HSE run on SnB2TiS6 [R-3], +1% biaxial strain in the (0001) plane finished: atomic volume = 20 Å³/atom
r²SCAN run on ScV2Al4 [I4/mmm] finished: ρ(300 K) = 21 μΩ-cm
HSE run on Hf3Sn [Pm-3n] finished: calculated bandgap = 0.0 eV
rev-vdW-DF2 run on CuAs [P-3m1] finished: calculated bandgap = 0.0 eV